Compound, System, Theory, Remark, Zero-point correction to the reaction energy (from the separated reactants to the product) [eV]
"biaxially strained H-covered Si(001)-(2×1), ε = −1.5%", "reaction SiH2(g) + H* → SiH3* (insertion in a surface bond) at a surface Si atom, 2.29 nm² surface cell", r2SCAN+rVV10, a structure isn't fully relaxed, 0.15